Simulation summary

Task: estimate the HSE06-D3(BJ)//r2SCAN+rVV10 result for the reaction O-Si(OEt)3* + O → O-Si(OEt)2(OCHMe)* + OH (hydrogen abstraction by a radical; following O-H* + Si(OEt)4 → O-Si(OEt)3* + EtOH; the grafted Si is bonded to one O of the surface) on α-cristobalite SiO2(101) with a single-silanol density of 4.9 nm⁻² (slab area 1.63 nm² per cell) (remark: not checked against measurements).
Answer: reaction energy from separated reactants to separated products -0.22 eV, energy of reaction with all products still adsorbed, relative to the isolated reactants -0.42 eV and E_des of the gas-phase product 0.20 eV

Q: What does r2SCAN give for an iron-on-tungsten substitution (FeW) in WN (Pm-3m) (remark: not checked against measurements)?
A: The Fe impurity formation energy, referenced to bulk Fe and bulk W is 1.72 eV.

Q: What does binary-encounter-Bethe (BEB) theory on G0W0 levels//ωB97X-D3(BJ) give for gaseous V(NtBu)F3 (name: (tert-butylimido)trifluorovanadium) (remark: not checked against measurements)?
A: The total electron ionization cross section at 12 eV is 0.134 Å², the total electron ionization cross section at 15 eV is 1.01 Å², the total electron ionization cross section at 20 eV is 4.81 Å², the total electron ionization cross section at 30 eV is 11.0 Å², the total electron ionization cross section at 50 eV is 16.9 Å² and the total electron ionization cross section at 70 eV is 18.8 Å².

Q: What does transition-state theory on HSE06-D3(BJ)//r2SCAN+rVV10 with a ωB97M-V cluster correction give for the etch step (*Ge)SiH(OH)2 + HCl(g) → *GeH + SiHCl(OH)2(g) (HCl breaking the last Si-Ge back bond) on slab of Ge(111) whose top-layer atoms are each capped with one H (supercell cross-section 1.25 nm²) (remark: r2SCAN+rVV10 missed its lab check on barriers)?
A: The decadic logarithm of the barrier-crossing frequency per vacant site in s⁻¹ from the gas at 1 Torr and 25 °C is -16.3, the decadic logarithm of the barrier-crossing frequency per vacant site in s⁻¹ from the gas at 1 Torr and 250 °C is -8.5, the decadic logarithm of the barrier-crossing frequency per vacant site in s⁻¹ from the gas at 1 Torr and 600 °C is -4.2, the log₁₀[k(25 °C)/s⁻¹] for reaction from the adsorbed complex is -10.9, the log₁₀[k(250 °C)/s⁻¹] for reaction from the adsorbed complex is -1.2 and the log₁₀[k(600 °C)/s⁻¹] for reaction from the adsorbed complex is 4.0.

Task: estimate the r2SCAN + one-dimensional multiphonon theory with HSE06 coupling result for nitrogen on a lattice site complexed with carbon on a lattice site (NSi–CSi) in diamond cubic Si (total magnetic moment 1 μB for q = 0 and 0 μB for q = -1) (remark: other routes probably dominate; such values missed their lab check badly, and real capture can be far faster).
Answer: direct multiphonon-emission cross section for conduction-band electron capture at room temperature, q = 0 1.1e-17 cm²

Q: What does TASK give for Mg_Ga defect close to the pseudomorphic Al0.25Ga0.75N-on-GaN(0001) interface (4.0 Å into the Al0.25Ga0.75N from interface 1, the Ga face, (0001), of GaN against Al0.25Ga0.75N) (remark: one site in one model; one charge is only metastable; the same calculation in HSE06 missed its lab check)?
A: The ε(0/-1) − E_VBM, GaN is -0.25 eV.

Task: estimate the optB86b-vdW on r2SCAN geometries result for Sb on C's site in V2AlC (P63/mmc) (remark: not checked against measurements).
Answer: defect formation energy of dissolved Sb, carbon chemical potential from diamond, Sb from its bulk 8.20 eV

Q: What does r2SCAN give for a hydrogen interstitial defect complexed with an aluminum-on-titanium substitution (H_i–Al_Ti) in tetragonal SrTiO3 (charge 0, atom: Sr with 1 H at 2.40 Å and 12 O at 2.57 to 3.00 Å, 2.4 Å from the defect)?
A: The net Bader charge on Sr in the ground state is 1.61 e and the Δq_Bader(Sr) relative to the pristine bulk is -0.02 e.